Calculated properties

## CaBiMg28Cr2O32 [Cm]
HSE06 hybrid DFT results
remark: the magnetic order is undecided
max. atomic moment: 3.03 Bohr magnetons
saturation magnetisation μ_0M_s: 0.02 T
E(lowest non-FM order) − E(FM): -14 meV per magnetic atom

## Ho4CdS2 [Cmcm]
HSE06 hybrid DFT results
remark: 4f levels left out
theoretical bandgap: 0.00 eV

## Ca5(AsO4)3Cl [P63, no. 173]
r2SCAN meta-GGA results
calculated density: 3.61 g cm⁻³
energy relative to competing phases: -20 meV atom⁻¹
E_coh: 5.14 eV/atom

## CaYCu4Si4 [P4/mmm, no. 123]
r2SCAN meta-GGA results
net spin moment: 0.00 μB per atom

## Ta4ReAs4 [I4/m, no. 87], (110) face
r2SCAN meta-GGA results
γ_surf: 1.04 J m-2

## TiMoS3 [P21/m, no. 11], (10-1) face
r2SCAN meta-GGA results
vacuum work function: 4.68 eV

## ordered Sn0.5Ge0.25Si0.25 [I-42d, no. 122]
r2SCAN+rVV10 results
calculated density: 5.08 g cm⁻³
energy relative to competing phases: 88 meV atom⁻¹
E_coh: 3.86 eV/atom

## Rb2Ag2HfS4 [C222, no. 21]
r2SCAN meta-GGA results
ε_elec from r2SCAN: 4.30

## Ni12CuGe3 [P4/mmm]
r2SCAN meta-GGA results
remark: the magnetic order is undecided
max. atomic moment: 0.67 Bohr magnetons
saturation magnetisation μ_0M_s: 0.22 T
modulus of the electron spin polarization P(E_F): 68 %
E(lowest non-FM order) − E(FM): 2 meV per magnetic atom

## Ag8Cd16Ga7AsS32 [Cm, no. 8]
r2SCANh results
theoretical bandgap: 1.59 eV

## calcium orthogermanate [Pnma, no. 62], beryllium interstitial
the study of a defect (r2SCAN, against HSE06's band edges) results
energy of formation of the defect with the Fermi energy at the gap centre, in the growth limit that favours it: 0.98 eV
interstitial formation energy at mid-gap (elemental reference): -1.60 eV

## YNi2Si [Pnma, no. 62], (211) face, without spin polarization
GGA-PBEsol results
vacuum work function: 3.89 eV

## AgZn2InTe4 [I-4, no. 82]
G0W0 with spin-orbit coupling results
theoretical bandgap: 1.22 eV

## TiZn2Ga [P4/mmm, no. 123], (211) face
r2SCAN meta-GGA results
γ_surf: 1.87 J m-2

## TiSe3 [P21/m]
rev-vdW-DF2 results
calculated density: 5.55 g cm⁻³
energy relative to competing phases: 8 meV atom⁻¹
DOS(E_F): 0.25 per eV per atom

## Li23CuNb8O32 [Cm, no. 8]
HSE06 hybrid DFT results
cell volume per atom: 9.3 A^3/atom

## monoclinic germanium phosphide, carbon interstitial
the study of a defect (r2SCAN+rVV10, against HSE06's band edges) results
energy of formation of the defect with the Fermi energy at the gap centre, in the growth limit that favours it: 3.11 eV
interstitial formation energy at mid-gap (elemental reference): 3.11 eV

## YScS2 [R-3m, no. 166]
r2SCAN meta-GGA results
elongation of the equilibrium crystal shape: 1
equilibrium morphology flatness: 1
fraction of the Wulff shape covered by the predominant {hkl} family: 100 %
Wulff-shape surface energy Σγ_hkl A_hkl/ΣA_hkl: 0.62 J m-2
formation energy of a 5-nanometer particle: -2.061 eV/atom
Wadell sphericity of the Wulff polyhedron: 0.81

## ordered Au2Te0.0625S0.9375 [P-43m, no. 215]
B3LYP results
cell volume per atom: 26.9 A^3/atom

## AgIn3As2Se2 [P-4m2, no. 115]
HSE06 hybrid DFT results
theoretical minimum vertical gap between the valence and conduction bands: 0.49 eV
theoretical E_g^SOC: 0.40 eV

## stannite copper zinc silicon sulfide
r2SCAN meta-GGA results
modulus of rigidity: 39 GPa
modulus of elasticity in tension: 101 GPa

## Al35RuN36 [P3m1]
r2SCAN meta-GGA results
E_f: -1.53 eV/atom

## Mg2GaCr3S8 [R-3m, no. 166]
HSE06 hybrid DFT results
theoretical minimum vertical gap between the valence and conduction bands: 2.38 eV
theoretical E_g^SOC: 2.37 eV

## sodium triniobate [Pmmn, no. 59]
HSE06 hybrid DFT results
theoretical bandgap: 4.22 eV